Simulation summary

According to vdW-DF2, tetragonal AlCu2GaS4 (space group I-4) has a calculated smallest direct gap of 0.857 eV.
According to DFT-PBEsol, rhodochrosite (CMnO3) (space group R-3c) has a unit-cell parameter a of 4.759 Å, a c of 15.43 Å, a density of 3.785 g cm⁻³ and an average nearest-neighbour interatomic distance of 1.469 Å. Experiment gives it a = 4.777, c = 15.664 Å (calcite type (rhodochrosite), 299 K, X-ray diffraction) and a density of 3.7 g/cm³ (rhombohedral, single crystal).